At the DFT-r2SCAN level, orthorhombic Ba-Sr-Ir compound Ba3Sr6Ir [No. 63] shows a mean Bader basin volume (Ba) of 51.8 Å³, a mean Bader basin volume (Sr) of 52.8 Å³ and a mean Bader basin volume (Ir) of 61.4 Å³.
At the DFT-r2SCAN level, NpZn3P3 [P63/mmc] shows a mean Bader basin volume (Np) of 20.6 Å³, a mean Bader basin volume (Zn) of 14.4 Å³ and a mean Bader basin volume (P) of 24.4 Å³.
At the r²SCAN+rVV10 level, C22H18F4I2N2S2 [P-1] shows a mean Bader basin volume (C) of 9.9 Å³, a mean Bader basin volume (H) of 6.1 Å³, a mean Bader basin volume (N) of 15.2 Å³, a mean Bader basin volume (S) of 29.9 Å³, a mean Bader basin volume (I) of 41.8 Å³ and a mean Bader basin volume (F) of 15.4 Å³.
According to DFT-r2SCAN, HfIrGa [P-62m] has a mean Bader basin volume (Hf) of 12.9 Å³, a mean Bader basin volume (Ir) of 22.7 Å³ and a mean Bader basin volume (Ga) of 14.3 Å³.
At the DFT-r2SCAN level, monoclinic La-Ag-Ga compound La3AgGa3 [No. 12] shows a mean Bader basin volume (La) of 25.7 Å³, a mean Bader basin volume (Ag) of 25.0 Å³ and a mean Bader basin volume (Ga) of 27.3 Å³.
According to DFT-r2SCAN, tetragonal Mg-Ir-Pd compound Mg4IrPd3 [No. 123] has a mean Bader basin volume (Mg) of 5.3 Å³, a mean Bader basin volume (Ir) of 26.7 Å³ and a mean Bader basin volume (Pd) of 25.1 Å³.
At the r²SCAN+rVV10 level, monoclinic La3NSe2 [No. 15] shows a mean Bader basin volume (La) of 22.6 Å³, a mean Bader basin volume (N) of 18.9 Å³ and a mean Bader basin volume (Se) of 30.6 Å³.
At the r²SCAN+rVV10 level, monoclinic Cs2Ra2O3 (cesium radium oxide) [No. 14] shows a mean Bader basin volume (Cs) of 37.4 Å³, a mean Bader basin volume (Ra) of 32.5 Å³ and a mean Bader basin volume (O) of 20.2 Å³.
At the DFT-r2SCAN level, hexagonal Sc-Ga-Sn compound Sc6GaSn2 [No. 189] shows a mean Bader basin volume (Sc) of 14.5 Å³, a mean Bader basin volume (Ga) of 36.8 Å³ and a mean Bader basin volume (Sn) of 41.9 Å³.
At the DFT-r2SCAN level, RaIn2F8 [C2/m] shows a mean Bader basin volume (Ra) of 24.9 Å³, a mean Bader basin volume (In) of 10.7 Å³ and a mean Bader basin volume (F) of 12.6 Å³.
At the DFT-r2SCAN level, Sr3Rh2Cu [R-3c] shows a mean Bader basin volume (Sr) of 21.6 Å³, a mean Bader basin volume (Rh) of 34.8 Å³ and a mean Bader basin volume (Cu) of 26.6 Å³.
At the DFT-r2SCAN level, Ag2In2Ga [C2/m] shows a mean Bader basin volume (Ag) of 20.5 Å³, a mean Bader basin volume (In) of 23.6 Å³ and a mean Bader basin volume (Ga) of 18.3 Å³.
According to r²SCAN+rVV10, triclinic C20H26FNO2 [No. 1] has a mean Bader basin volume (C) of 8.9 Å³, a mean Bader basin volume (H) of 6.7 Å³, a mean Bader basin volume (O) of 15.7 Å³, a mean Bader basin volume (N) of 23.1 Å³ and a mean Bader basin volume (F) of 16.1 Å³.
According to DFT-r2SCAN, hexagonal Th-Sc-Al compound Th2ScAl3 [No. 194] has a mean Bader basin volume (Th) of 27.9 Å³, a mean Bader basin volume (Sc) of 12.7 Å³ and a mean Bader basin volume (Al) of 23.3 Å³.
At the DFT-r2SCAN level, Mg8Ir4B [Fd-3m] shows a mean Bader basin volume (Mg) of 6.7 Å³, a mean Bader basin volume (Ir) of 41.1 Å³ and a mean Bader basin volume (B) of 6.7 Å³.
At the r²SCAN+U level, triclinic Mo2(PO4)3 [No. 1] shows a mean Bader basin volume (Mo) of 9.9 Å³, a mean Bader basin volume (P) of 2.8 Å³ and a mean Bader basin volume (O) of 16.1 Å³.
According to r²SCAN+rVV10, Ni2IrTe6 [P-31m] has a mean Bader basin volume (Ni) of 12.7 Å³, a mean Bader basin volume (Ir) of 20.3 Å³ and a mean Bader basin volume (Te) of 27.6 Å³.
At the DFT-r2SCAN level, Sr3Au4Sn4 [Immm] shows a mean Bader basin volume (Sr) of 20.1 Å³, a mean Bader basin volume (Au) of 30.8 Å³ and a mean Bader basin volume (Sn) of 27.9 Å³.
According to DFT-r2SCAN, orthorhombic Y-Ag-Zn compound Y2Ag3Zn [No. 25] has a mean Bader basin volume (Y) of 16.7 Å³, a mean Bader basin volume (Ag) of 24.9 Å³ and a mean Bader basin volume (Zn) of 20.7 Å³.
At the DFT-r2SCAN level, orthorhombic Y-Pd-Cu compound Y2Pd2Cu [No. 71] shows a mean Bader basin volume (Y) of 16.2 Å³, a mean Bader basin volume (Pd) of 24.8 Å³ and a mean Bader basin volume (Cu) of 18.7 Å³.
At the r²SCAN+rVV10 level, tetragonal La-Ag-Bi compound La2AgBi [No. 123] shows a mean Bader basin volume (La) of 25.6 Å³, a mean Bader basin volume (Ag) of 30.1 Å³ and a mean Bader basin volume (Bi) of 38.0 Å³.
According to DFT-r2SCAN, trigonal Li14Cd2O9 (lithium cadmium oxide) [No. 147] has a mean Bader basin volume (Li) of 3.1 Å³, a mean Bader basin volume (Cd) of 17.5 Å³ and a mean Bader basin volume (O) of 18.7 Å³.
At the DFT-r2SCAN level, triclinic BiZrO4 (bismuth zirconium oxide) [No. 2] shows a mean Bader basin volume (Bi) of 14.9 Å³, a mean Bader basin volume (Zr) of 10.3 Å³ and a mean Bader basin volume (O) of 13.6 Å³.
According to DFT-r2SCAN, tetragonal Mg5Si3 (magnesium silicide) [No. 130] has a mean Bader basin volume (Mg) of 7.3 Å³ and a mean Bader basin volume (Si) of 39.4 Å³.
At the DFT-r2SCAN level, orthorhombic V-Cr-Ga compound VCr2Ga [No. 40] shows a mean Bader basin volume (V) of 12.2 Å³, a mean Bader basin volume (Cr) of 13.3 Å³ and a mean Bader basin volume (Ga) of 17.2 Å³.
According to r²SCAN+rVV10, cubic Cs2PbCl6 (cesium lead chloride) [No. 225] has a mean Bader basin volume (Cs) of 36.3 Å³, a mean Bader basin volume (Pb) of 16.1 Å³ and a mean Bader basin volume (Cl) of 31.5 Å³.
According to DFT-r2SCAN, MgCo3In2 [P4/mmm] has a mean Bader basin volume (Mg) of 5.5 Å³, a mean Bader basin volume (Co) of 17.1 Å³ and a mean Bader basin volume (In) of 17.3 Å³.
According to DFT-r2SCAN, monoclinic Ba-Ca-Ag compound Ba3Ca2Ag4 [No. 12] has a mean Bader basin volume (Ba) of 35.6 Å³, a mean Bader basin volume (Ca) of 22.7 Å³ and a mean Bader basin volume (Ag) of 42.0 Å³.
At the r²SCAN+U level, Cu2NiTaO6 [P1] shows a mean Bader basin volume (Cu) of 8.4 Å³, a mean Bader basin volume (Ni) of 8.9 Å³, a mean Bader basin volume (Ta) of 9.1 Å³ and a mean Bader basin volume (O) of 11.6 Å³.
According to r²SCAN+rVV10, monoclinic MgCd2Te3 (magnesium cadmium telluride) [No. 9] has a mean Bader basin volume (Mg) of 7.6 Å³, a mean Bader basin volume (Cd) of 24.5 Å³ and a mean Bader basin volume (Te) of 49.5 Å³.
At the r²SCAN+rVV10 level, orthorhombic FrCuNpTe3 (francium copper neptunium telluride) [No. 63] shows a mean Bader basin volume (Fr) of 43.1 Å³, a mean Bader basin volume (Cu) of 16.5 Å³, a mean Bader basin volume (Np) of 21.8 Å³ and a mean Bader basin volume (Te) of 43.7 Å³.
At the r²SCAN+rVV10 level, triclinic CH6N6O5 [No. 2] shows a mean Bader basin volume (C) of 4.3 Å³, a mean Bader basin volume (H) of 2.3 Å³, a mean Bader basin volume (O) of 14.3 Å³ and a mean Bader basin volume (N) of 10.4 Å³.